## O vacancy in the near-interface region of SiO2 on strained Si0.75Ge0.25(110) (matched to Si), d = 3.4 Å from interface 2 into a-SiO2, local coordination 2 × Si
hybrid DFT (HSE06) results
remark: one site in one model; a metastable level; the carrier is trapped on other atoms nearby; its rebonding leaves an atom further out short of a bond; this method missed its lab check
vertical CTL from q = +1 to q = +2 with respect to the Si0.75Ge0.25 VBM: 0.03 eV
reorganisation energy released in charge state +2 after vertical charge transition from +1: 0.14 eV
total mass-weighted displacement, +2/+1: 2.7 amu^½ Å

## Ge_i near the HfO2/SiO2/Si0.75Ge0.25(001) interface (Si0.75Ge0.25 strained to Si), 7.0 Å into the Si0.75Ge0.25 from interface 4, the lower (001) face of Si0.75Ge0.25 against SiO2, bonded to 2 Ge + 4 Si at charge +2, bonded to 3 Si at charge -2
hybrid DFT (HSE06) results
remark: one site in one model; one charge is only metastable; not converged with the cell's size; this method missed its lab check
vertical CTL from q = -2 to q = -1 with respect to the Si0.75Ge0.25 VBM: 0.90 eV
reorganisation energy released in charge state -1 after vertical charge transition from -2: 0.23 eV
total mass-weighted displacement, -1/-2: 4.5 amu^½ Å